Simulation summary

According to GGA-PBEsol, randomly placed interstitial O atoms in VSi2 (P6222) (3.2 per 100 lattice sites, begun with parallel moments) (remark: the interstitials may not be on their most stable site) has a g(E$_F$), electronic density of states per atom at the Fermi level of 0.57 states/(eV atom).
According to GGA-PBEsol, randomly distributed substitutional S on Al sites in Al (Fm-3m) (concentration of 5.8 per 100 host sites) (remark: many defects may have changed form on relaxing) has a g(E$_F$), electronic density of states per atom at the Fermi level of 0.40 states/(eV atom).
At the PBEsol + non-self-consistent spin-orbit coupling on rescaled r2SCAN geometries level, a free-standing (10-10) nanofilm (thickness 1.61 nm) of TaSi$_2$ (P6$_2$22) (23 atomic layers, symmetric Si termination, as-cut d$_{12}$ = 0.66 Å to the subsurface Si layer) shows a g(E$_F$), electronic density of states per atom at the Fermi level of 0.448 states/(eV atom).
At the LDA on PBEsol geometries level, randomly placed Rh atoms on Ru sites in RuAl (Pm-3m) (6.1 per 100 lattice sites, or 12% of the Ru sites) shows a g(E$_F$), electronic density of states per atom at the Fermi level of 0.74 states/(eV atom).
According to GGA-PBEsol, randomly distributed substitutional Re on Ni sites in AlNi (Pm-3m) (c = 11.8/100 per lattice site, or 24% relative to Ni sites only) has a g(E$_F$), electronic density of states per atom at the Fermi level of 0.47 states/(eV atom).
According to PBEsol on rescaled r2SCAN geometries, a free-standing 1.06 nm diameter [2-1-10] nanowire of Cu2Al3 (P-3m1) (25 atoms per repeat, as Al15Cu10) (remark: run without spin, though it may be magnetic) has a g(E$_F$), electronic density of states per atom at the Fermi level of 0.425 states/(eV atom).
At the GGA-PBEsol level, amorphous solid Ru$_{65}$Ta$_{35}$ (from a melt-quench simulation) (remark: a learned potential made the glass) shows an electronic DOS N(ε$_F$) per atom of 0.83 states/(eV atom).
According to RPBE on rescaled r2SCAN geometries, a free-standing 1.69 nm diameter [100] nanowire of RhSi (P213) (82 atoms per repeat, as Rh41Si41) (remark: partly reconstructed from the ideal cut) has a g(E$_F$), electronic density of states per atom at the Fermi level of 0.370 states/(eV atom).